Ni12AlAs3 [P4/mmm] by HSE06 => DOS within ~0.4 eV of E_F 0.421 states/eV per atom
BaMgAl3 [I-4m2], In(Mg), substituted fraction x = 1/9 by MS-B86bl => DOS within ~0.4 eV of E_F 0.321 states/eV per atom
NiAs-type aluminum phosphide [P63/mmc], (10-10) slab, film 18.6 angstroms in thickness by HSE06 (remark: doubtful: it includes the strain energy of another functional's geometry) => surface formation energy 1.2 J/m2
WSnS4 [P1] by LDA => DOS within ~0.4 eV of E_F 0.439 states/eV per atom
Hf2TiN3 [P21/m], S(N) (next to 5 Hf and 1 Ti), substituted fraction x = 1/12 by r2SCAN => a-axis lattice constant 5.515 Å, cell parameter along the b axis 3.196 Å, c lattice constant 7.787 Å, average bond length at the dopant site (6 nearest neighbors) 2.437 Å, atomic volume change ΔΩ/Ω_0 4.205 %
Pt4Cu5Al [P-1] by EAM (force field) (remark: without LO-TO splitting) => highest phonon wavenumber at q = 0 (without LO–TO splitting) 311 cm⁻¹
BeCd3Se4 [P-43m] by r2SCAN => calculated energy gap 1.6 eV
FeAlF6 [P-31c], Al(Fe)^0, 48 atoms per supercell by PBEsol => calculated largest eigenvalue gap in the neighborhood of the Fermi level 1.854 eV, calculated energy separation between the highest filled and lowest empty states 1.854 eV
BaNi2Ga2 [I4/mmm], (100) slab, film 6.2 angstroms in thickness by PBEsol => DOS within ~0.2 eV of E_F 0.740 states/eV per atom
Sn2CN2O [Pccn] by HSE06 => calculated largest eigenvalue gap in the neighborhood of the Fermi level 1.996 eV, calculated energy separation between the highest filled and lowest empty states 1.996 eV
NaZr2VF11 [C2/m] by PBEsol => max. atomic spin moment m_s 2.280 Bohr magnetons
BaSr2Fe2O6 [I4/mmm] by PET-OMat-S (machine-learned potential) (remark: not the ground state) => elastic constant C44 51.04 GPa, Voigt-Reuss-Hill Poisson ratio ν_VRH 0.290, polycrystalline longitudinal elastic wave velocity v_l 5.676 km s⁻¹, polycrystalline transverse sound velocity 3.085 km s⁻¹, elastic Debye temperature θ_D 414.2 K